With transition-state theory on rev-vdW-DF2//r2SCAN+rVV10 (no better than guessing on published processes), we obtain for the initial uptake of (1-ethyl-1,4-cyclohexadiene)(ethylbenzene)ruthenium with no inhibitor on clean Ru(0001) vs. hydroxylated m-ZrO2(-111) with 4.5 bridging OH/nm² (precursor partial pressure 10 Pa) (remark: this method missed its lab check on sticking probabilities; first steps on ideal surfaces, not a film's selectivity; the limits are for a further step that takes 1 s or no time; this approach missed its lab check on selectivity; uptake on Ru(0001) may be too high; uptake on ZrO2 may be too low) a log10 uptake-rate ratio, Ru(0001) over ZrO2, at 150 °C (lower bound) of 12.3, a log10 uptake-rate ratio, Ru(0001) over ZrO2, at 250 °C (lower bound) of 11.1, a log10 uptake-rate ratio, Ru(0001) over ZrO2, at 350 °C (lower bound) of 10.3, a log10(uptake rate on Ru(0001) / uptake rate on ZrO2) at 150 °C, upper limit of 17.6, a log10(uptake rate on Ru(0001) / uptake rate on ZrO2) at 250 °C, upper limit of 18.0 and a log10(uptake rate on Ru(0001) / uptake rate on ZrO2) at 350 °C, upper limit of 18.2.